Simulation summary

Calculations on a neutral O vacancy in Ag5In2O6 [P-31m] (O-rich) with DFT (r2SCAN) yield a ΔEf of 1.25 eV. Calculations on a neutral O monovacancy in 6H-Ir2Ba3LiO9 (O-rich limit) with DFT (r2SCAN) yield a ΔEf of 2.70 eV. With DFT (r2SCAN), we obtain for a neutral O monovacancy in Ti3Ba3O8 [Cmcm, no. 63] (O-rich limit) a ΔEf of 5.64 eV. With DFT (r2SCAN), we obtain for a neutral N monovacancy in InSc2N [P63/mmc, no. 194] (N-rich limit) a ΔEf of 5.09 eV. Calculations on a neutral Zn monovacancy in LN-type zinc metatitanate (Zn-rich limit) with DFT (r2SCAN) yield a ΔEf of 5.88 eV. Calculations on a neutral Se monovacancy in Ga2BaSe4 [Cccm, no. 66] (Se-rich limit) with r²SCAN+rVV10 yield a ΔEf of 2.80 eV. Calculations on a neutral O monovacancy in FeBe2Y2Si2O10 [P21/c, no. 14] (O-rich limit) with DFT (r2SCAN) yield a ΔEf of 6.11 eV. With DFT (r2SCAN), we obtain for a neutral Sn monovacancy in Sn2Te3 [R-3m, no. 166] (Sn-rich limit) a ΔEf of 1.36 eV.